Crystal  Symmetry  Case  Functional  ²⁷Al C_Q [MHz]  ∫(ρ↑ − ρ↓) dV over the atom's Voronoi cell [electrons]
wurtzite AlN  P6₃mc  substitutional cobalt on the aluminum site (Co_Al), charge -1, spin 3/2, about C3v symmetry, nucleus: Al with 4 N at 1.84 to 1.91 Å, 3.11 Å from the atom with the most spin, mean of 6 alike  r2SCAN on HSE06 geometries  -4.49  0.007
alpha-Al₂O₃  -  substitutional carbon on the aluminum site paired with substitutional calcium on the aluminum site (C_Al–Ca_Al), charge -1, spin 1/2, about C1 symmetry, nucleus: Al with 6 O at 1.80 to 2.10 Å, 3.16 Å from the atom with the most spin  r2SCAN on HSE06 geometries  5.26  0.007